First-principles data

Task: estimate the HSE06@PBE result for a sheet of PbO (space group P4/nmm) (2 layers).
Answer: valence band maximum below the vacuum level 5.00 eV

Q: What does HSE give for ordered Sn0.5Ge0.5 (110) (space group F-43m, #216) (4.3 Å film, hydrogen-capped)?
A: The valence band maximum below the vacuum level is 5.28 eV.

Task: estimate the optB88-vdW result for scheelite ZrGeO4 (001) (10.7 Å film).
Answer: valence band maximum below the vacuum level 7.57 eV

Experimentally, AlN (P63mc) has an ionisation energy of 9.5 eV (air-exposed epitaxial film, unchanged after sputter and anneal, synchrotron ARUPS).
Q: What does LDA give for an atomically thin sheet of AlN (space group P-6m2, #187) (1 layer)?
A: The valence band maximum below the vacuum level is 5.61 eV.

Task: estimate the GGA-PBE result for HgSO4 (100) (space group Pmn21, #31) (16.4 Å film).
Answer: valence band maximum below the vacuum level 7.56 eV

Task: estimate the PBE+D3(BJ) result for the (11-20) surface of Al2NP (space group R3m) (5.2 Å film).
Answer: valence band maximum below the vacuum level 5.10 eV

Task: estimate the HSE06@PBE result for ferroelectric orthorhombic HfO2 (100) (7.8 Å film).
Answer: valence band maximum below the vacuum level 8.45 eV

Task: estimate the GGA-PBEsol result for SiCO4 (110) (space group C2221, #20) (13.3 Å film).
Answer: valence band maximum below the vacuum level 8.58 eV